r2SCAN, averaged at 300 K, over all directions run on trigonal Zn7MgO8 [P3m1] finished: mean hole mass = 2.05 mₑ
r2SCAN run on monoclinic ScS2 [C2/m] finished: volume = 19.7 Å³/atom
DD-r2SCANH with spin-orbit coupling run on tetragonal Al3AgAs2Te2 [P-4m2] finished: calculated band gap = 1.72 eV
r2SCAN+rVV10 run on triclinic FeZn3Hg8Te12 [P1] finished: density = 7.27 g/cm³, energy above competing phases = 20 meV/atom, cohesive energy = 2.14 eV/atom